* rhombohedral Na2Pt(BO3)2 (space group R-3): r²SCAN energy above hull 11 meV/atom, cohesive energy 5.32 eV/atom, density 5.30 g/cm³, formation energy with spin-orbit coupling -1.944 eV/atom
* orthorhombic KBaPSe4 (space group Pnma): r2SCAN+rVV10 shear modulus 8.6 GPa, Young's modulus 22.6 GPa, Poisson ratio 0.31, density 4.02 g/cm³, hydrostatic bulk modulus 18.6 GPa, universal anisotropy index 2.9
* monoclinic C8H18Si2 (space group P2_1/c): r2SCAN+rVV10 field gradient Vzz (Si) 3.11 ×10²¹ V/m², field gradient's asymmetry (Si) 0.08
* monoclinic Zr2Fe12As7 (space group Pm): r²SCAN formation energy -0.23 eV/atom
* monoclinic La2AsH3 (space group C2/m): r²SCAN volume 17.2 Å³/atom
* monoclinic Ca2Cd2As3 (space group C2/m): r2SCAN shifted to the HSE06 gap theoretical onset above band gap 0.18 eV, onset of direct absorption at 10 per μm 1.92 eV, direct absorption at 589 nm 16 per μm, efficiency of an ideal solar cell 0.5 μm thick by direct absorption 23.9 %
* tetragonal HfSnSb (space group P4/nmm): r²SCAN nearest neighbours (Sn–Sn) 2.84 Å, nearest neighbours (Hf–Sb) 3.02 Å
* monoclinic Ba2YMg2Bi4 (space group C2/m): r2SCAN+rVV10 interband ε2 (0.5 eV) 3.1, interband ε2 (0.75 eV) 2.4, interband ε2 (1 eV) 3.0, interband ε2 (1.25 eV) 3.8, interband ε2 (1.5 eV) 4.8, interband ε2 (2 eV) 12